First-principles data

Within r²SCAN, VPd in Pmma is found to have a lowest zone-centre optic mode frequency (negative when imaginary) of 50.42 cm^-1.

Within HISS, Cu3Au-type Pt3In is found to have an electronic DOS in a window of about ±0.4 eV centered on the Fermi energy of 0.516 states/eV per atom and a max. Γ phonon freq. (computed cell) of 192.7 cm^-1.